Simulation summary

[transition-state theory on optB88-vdW//r2SCAN+rVV10] bare Ru(0001), reaction Ru(PhEt)(Et-chd) → Ru(PhEt)* + Et-chd* (Ru(PhEt)(Et-chd) = (1-ethyl-1,4-cyclohexadiene)(ethylbenzene)ruthenium) at a full inhibitor layer of butylphosphonic acid (bound by BuPO3H2 → PC4H10O3* + ½ H2; 5.7 per nm²), 1.57 nm² cell, gas at 10 Pa (remark: not checked against measurements; a surface atom is drawn up, over an unknown barrier; crowded by its periodic images; from a constrained structure, not a true saddle; its electronic state is in doubt; the final products' energy is unknown; the reference layer relaxed to a lower form; with estimated vibrations): log10 of the net rate per site in s⁻¹ at 150 °C, for this reaction in the absence of competing ones = -73.5, log10 of the net rate per site in s⁻¹ at 250 °C, for this reaction in the absence of competing ones = -59.5, log10 of the net rate per site in s⁻¹ at 350 °C, for this reaction in the absence of competing ones = -50.0
[transition-state theory on rev-vdW-DF2//r2SCAN+rVV10] SiOCH model surface of methylated a-SiO2 (2.8 Si-CH3/nm², 1.4 OH/nm²), reaction OH* + Hhfac → hfac* + H2O (Hhfac = hexafluoroacetylacetone (enol)), 1.45 nm² cell, gas at 10 Pa (remark: this method missed its lab check on sticking probabilities; one patch of a glass that a learned potential made; the slab may have a lower form): log10 of the net rate per site in s⁻¹ at 150 °C, for this reaction in the absence of competing ones = -8.1, log10 of the net rate per site in s⁻¹ at 250 °C, for this reaction in the absence of competing ones = -6.9, log10 of the net rate per site in s⁻¹ at 350 °C, for this reaction in the absence of competing ones = -6.0, log10 of the net rate per site in s⁻¹ at 450 °C, for this reaction in the absence of competing ones = -5.4
[transition-state theory on ωB97M-V//r2SCAN+rVV10] a-Si3N4 with 4.3 NH2/nm² and 4.3 NH/nm², reaction N-H* + Ru(EtCp)(NC4H4) → N-Ru(EtCp)* + pyrrole (Ru(EtCp)(NC4H4) = (ethylcyclopentadienyl)(pyrrolyl)ruthenium) at a full inhibitor layer of acetylacetone (enol) (bound by Hacac + NH2* → C5H7O2* + NH3; 3.4 per nm²), 1.16 nm² cell, gas at 10 Pa (remark: not checked against measurements; from a constrained structure, not a true saddle; its edge-sharing tetrahedra may be unusually reactive; one patch of a glass that a learned potential made; the final products' energy is unknown; the slab has a lower form; with estimated vibrations): log10 of the net rate per site in s⁻¹ at 150 °C, for this reaction in the absence of competing ones = -64.6, log10 of the net rate per site in s⁻¹ at 250 °C, for this reaction in the absence of competing ones = -52.6, log10 of the net rate per site in s⁻¹ at 350 °C, for this reaction in the absence of competing ones = -44.4
[transition-state theory on rev-vdW-DF2//r2SCAN+rVV10] Mo (110), bare, reaction [C5H7O2]* + MoCp2H2 → H* + [C5H7O2]MoH(C5H5)2* (MoCp2H2 = bis(cyclopentadienyl)dihydridomolybdenum) at a full inhibitor layer of acetylacetone (enol) (bound by Hacac → C5H7O2* + ½ H2; 3.3 per nm²), 1.54 nm² cell, gas at 10 Pa (remark: not checked against measurements; from a constrained structure, not a true saddle; its electronic state is in doubt; the final products' energy is unknown; with estimated vibrations): log10 of the net rate per site in s⁻¹ at 150 °C, for this reaction in the absence of competing ones = -72.6, log10 of the net rate per site in s⁻¹ at 250 °C, for this reaction in the absence of competing ones = -59.0, log10 of the net rate per site in s⁻¹ at 350 °C, for this reaction in the absence of competing ones = -49.7
[transition-state theory on optB88-vdW//r2SCAN+rVV10] a-TiO2 (4.1 OH/nm²), reaction O-H* + HfCp(OMe)3 → O-Hf(C5H5)(OMe)2* + MeOH (HfCp(OMe)3 = (cyclopentadienyl)trimethoxohafnium), 1.46 nm² cell, gas at 10 Pa (remark: r2SCAN+rVV10 missed its lab check on sticking probabilities; one patch of a glass that a learned potential made; with estimated vibrations): log10 of the net rate per site in s⁻¹ at 150 °C, for this reaction in the absence of competing ones = 4.1, log10 of the net rate per site in s⁻¹ at 250 °C, for this reaction in the absence of competing ones = 4.1, log10 of the net rate per site in s⁻¹ at 350 °C, for this reaction in the absence of competing ones = 4.1, log10 of the net rate per site in s⁻¹ at 450 °C, for this reaction in the absence of competing ones = 4.0
[transition-state theory on optB88-vdW//r2SCAN+rVV10] W (110), bare, reaction Mo(cht)(CO)3 → C10H7MoO3* + H* (by C-H scission; Mo(cht)(CO)3 = tricarbonyl(cycloheptatriene)molybdenum) at a full inhibitor layer of 3-hexyne (bound by hexyne → C6H9* + ½ H2; 3.4 per nm²), 1.48 nm² cell, gas at 10 Pa (remark: not checked against measurements; assumes that the H is carried off; from a constrained structure, not a true saddle; the top may be a constrained point on the way into the layer; with estimated vibrations): log10 of the net rate per site in s⁻¹ at 150 °C, for this reaction in the absence of competing ones = -37.8, log10 of the net rate per site in s⁻¹ at 250 °C, for this reaction in the absence of competing ones = -31.4, log10 of the net rate per site in s⁻¹ at 350 °C, for this reaction in the absence of competing ones = -27.1
[transition-state theory on r2SCAN+rVV10] amorphous Ta2O5 with 4.7 OH per nm², reaction O-H* + SiMe2(NMe2)2 → O-SiMe2(NMe2)* + HNMe2 (SiMe2(NMe2)2 = bis(dimethylamino)dimethylsilane), 1.27 nm² cell, gas at 10 Pa (remark: this method missed its lab check on sticking probabilities; a lower path may exist; one patch of a glass that a learned potential made; the saddle may be that of another motion; the slab has a lower form; with estimated vibrations): log10 of the net rate per site in s⁻¹ at 150 °C, for this reaction in the absence of competing ones = 4.3, log10 of the net rate per site in s⁻¹ at 250 °C, for this reaction in the absence of competing ones = 4.3, log10 of the net rate per site in s⁻¹ at 350 °C, for this reaction in the absence of competing ones = 4.2, log10 of the net rate per site in s⁻¹ at 450 °C, for this reaction in the absence of competing ones = 4.0
[transition-state theory on r2SCAN+rVV10] amorphous Al2O3 with 7.2 OH per nm², reaction O-H* + MoCl5 → O-MoCl4* + HCl at a full inhibitor layer of hexanethiol (bound by HexSH + OH* → C6H13S* + H2O; 4.5 per nm²), 1.11 nm² cell, gas at 10 Pa (remark: not checked against measurements; from a constrained structure, not a true saddle; one patch of a glass that a learned potential made; the slab has a lower form; with estimated vibrations): log10 of the net rate per site in s⁻¹ at 250 °C, for this reaction in the absence of competing ones = -18.3, log10 of the net rate per site in s⁻¹ at 400 °C, for this reaction in the absence of competing ones = -14.8, log10 of the net rate per site in s⁻¹ at 550 °C, for this reaction in the absence of competing ones = -12.5
[transition-state theory on rev-vdW-DF2//r2SCAN+rVV10] Si(100)-(2×1), with one H on each dimer atom, reaction Si-H* + SiHCl3 → Si-SiHCl2* + HCl, 1.18 nm² cell, gas at 10 Pa (remark: this method missed its lab check on sticking probabilities; with estimated vibrations): log10 of the net rate per site in s⁻¹ at 150 °C, for this reaction in the absence of competing ones = -17.5, log10 of the net rate per site in s⁻¹ at 250 °C, for this reaction in the absence of competing ones = -14.1, log10 of the net rate per site in s⁻¹ at 350 °C, for this reaction in the absence of competing ones = -11.7, log10 of the net rate per site in s⁻¹ at 450 °C, for this reaction in the absence of competing ones = -10.0
[transition-state theory on optB88-vdW//r2SCAN+rVV10] a-HfO2 (6.7 OH/nm²), reaction O-H* + HfCp(OMe)3 → O-Hf(C5H5)(OMe)2* + MeOH (HfCp(OMe)3 = (cyclopentadienyl)trimethoxohafnium) at a full inhibitor layer of bis(dimethylamino)dimethylsilane (bound by SiMe2(NMe2)2 + H* → SiC4H12N* + C2H7N; 1.7 per nm²), 1.19 nm² cell, gas at 10 Pa (remark: not checked against measurements; from a constrained structure, not a true saddle; includes a rearrangement of the surface; one patch of a glass that a learned potential made; the top may be a constrained point on the way into the layer; with estimated vibrations): log10 of the net rate per site in s⁻¹ at 150 °C, for this reaction in the absence of competing ones = -6.0, log10 of the net rate per site in s⁻¹ at 250 °C, for this reaction in the absence of competing ones = -6.4, log10 of the net rate per site in s⁻¹ at 350 °C, for this reaction in the absence of competing ones = -6.6
[transition-state theory on r2SCAN+rVV10] clean TiN(100) surface, reaction [CH3O]* + Ru(PhEt)(Et-chd) → [CH3O]Ru(PhEt)* + Et-chd (Ru(PhEt)(Et-chd) = (1-ethyl-1,4-cyclohexadiene)(ethylbenzene)ruthenium) at a full inhibitor layer of trimethoxy(propyl)silane (bound by Si(nPr)(OMe)3 → SiC5H13O2* + CH3O*; 1.7 per nm²), 1.78 nm² cell, gas at 10 Pa (remark: not checked against measurements; a spectator ligand has slipped on or left its metal; from a constrained structure, not a true saddle; its electronic state is in doubt; the separated products may be too high; with estimated vibrations): log10 of the net rate per site in s⁻¹ at 150 °C, for this reaction in the absence of competing ones = -22.3, log10 of the net rate per site in s⁻¹ at 250 °C, for this reaction in the absence of competing ones = -18.3, log10 of the net rate per site in s⁻¹ at 350 °C, for this reaction in the absence of competing ones = -15.6